Calculated properties

Task: estimate the r2SCAN+D4 result for β-GaS.
Answer: exfoliation energy normalised by in-plane area 15.2 meV/Å²